* As3 In5 Se3 [Pmm2], element: Se: r2SCAN, with a core hole mean Se 3d5/2 core-level binding energy from core-hole calculations 53.51 eV, range of Se 3d5/2 core-level binding energies across sites 0.78 eV